Computed values

Formula & Space group & Functional & Remark & Mixing energy relative to V$_2$Co and Zr$_2$Co in the I4/mcm structure [meV/atom] \\
\hline
ZrV$_3$Co$_2$ intermetallic & #42 & DFT (PBEsol) & doubtful: the cell and its end members may not have kept one structure & 79.28 \\